Simulation summary

* NH₂/NH-terminated β-Si₃N₄(0001) (6.0 NH₂ nm⁻², 6.0 NH nm⁻²), band of the wag of SiH2 bonded to I and N (one mode per cell) at the reacting site after the step N-H* + SiH2I2 → N-SiH2I* + HI, A_cell = 1.5 nm²: r2SCAN+rVV10 (remark: the product may have lower forms) proportion of the band due to the named motion 67 %
* a-SiO₂ with a Si-CH₃ coverage of 4.1 nm⁻², reaction SiMe3(NMe2) → SiMe3* + NMe2* (opening one of the surface's Si-O bonds; SiMe3(NMe2) = (dimethylamino)trimethylsilane), slab cell with a surface area of 1.45 nm²: r2SCAN+rVV10 (remark: an unconfirmed saddle; one patch of a glass that a learned potential made; the slab may have a lower form) Bader charge on the reacting O atom in the transition state -1.69 e, Bader charge on the reacting N atom in the transition state -1.47 e
* Σ43 (335)[1-10] symmetric tilt grain boundary in bcc W: PBEsol + spin-orbit coupling + Landauer transport (remark: the same calculation in r2SCAN missed its lab check) AR 1.24 fΩ m², ⟨R⟩, average electron reflection probability 49.3 %, Landauer G/A 0.3977 ×10¹⁵ S/m²
* monoclinic (P21/c) ZrO2 with Ce on 6.25% of the cation sites, with the dopants filling adjacent cation planes in turn, normal to the polar phase's c axis, stress-free, Zr30Ce2O64 cell: r2SCAN+rVV10 (remark: not checked against measurements) bulk modulus (Voigt–Reuss–Hill average) 156 GPa, polycrystalline shear modulus in the Hill approximation 88 GPa
* fcc Al with a Σ19 (532)[-111] symmetric tilt grain boundary: RPBE (remark: not checked against measurements) separation energy 1.28 J/m^2
* NHNH* dissociation to NHN* + H* at the (111) surface of nickel: rev-vdW-DF2 d_TS(N-H), breaking bond 1.43 Å, magnitude of the TS imaginary frequency with the slab atoms held fixed 1250 cm⁻¹, total net Bader charge of the adsorbed species in the TS geometry -0.61 e, zero-point energy correction to the forward activation energy -0.21 eV
* CoSi (P213), free-standing 0.66 nm thick (100) film, 12 atomic layers, both faces Co/Si-terminated and cut 0.87 Å above the next Co/Si layer, with 5.2 N atoms/nm² adsorbed in an ordered layer on the top face, 300 K, current along the more conductive in-plane <100> axis, by projection on atomic spheres: r²SCAN (remark: magnetic here, unlike the bulk, perhaps spuriously; functionals differ widely on its moments) ballistic conductance projected onto layer 6 from the top (Si), normalised to the total 1.5 %, ballistic conductance projected onto layer 7 from the top (Si), normalised to the total 1.2 %, ballistic conductance projected onto layer 8 from the top (Co), normalised to the total 11.2 %, ballistic conductance projected onto layer 9 from the top (Co), normalised to the total 23.3 %, ballistic conductance projected onto layer 10 from the top (Si), normalised to the total 3.0 %, ballistic conductance projected onto layer 11 from the top (Si), normalised to the total 2.0 %
* the gas-phase insertion WF6 + SiH2 → W(SiH2F)F5: ωB97X-D3(BJ) tungsten–fluorine distance across the broken bond in the product 3.47 Å, Mayer bond index for the cleaved W-F bond in the product 0.02, W–Si internuclear separation for the product's new bond 2.54 Å, Mayer's bond order for the new tungsten-silicon bond in the reaction product 0.92, Si–F internuclear separation for the product's new bond 1.60 Å, Mayer's bond order for the new silicon-fluorine bond in the reaction product 1.11